According to r2SCAN-D4//ωB97X-D3(BJ), the Sb⁻ + I channel of DEA to gaseous SbI (remark: not checked against measurements) has a thermochemical threshold energy at 0 K of 1.11 eV.
According to B2GP-PLYP-D3(BJ)//ωB97X-D3(BJ), the gas-phase dissociative electron attachment e⁻ + SeMeCl → SeCl⁻ + CH3 (remark: not checked against measurements) has a thermochemical threshold energy at 0 K of 0.16 eV.